DFT results

We ran r2SCAN+rVV10 on α-BaAl2Ge2 and found that its shear modulus μ is 39.7 GPa and its Young's modulus is 97.5 GPa. We ran r2SCAN meta-GGA on a H interstitial defect (H_i) in zinc blende GeSi (remark: may include the filling of a band) and found that its binding energy for single-H insertion is -1.71 eV. When Mg2Sn2Sb3P in C2 is calculated with r2SCAN+rVV10, the average volume per atom is 32 A^3/atom. We ran HSEsol on K7Ca8Bi8MgCl48 in P1 and found that its calculated electronic band gap is 1.8 eV.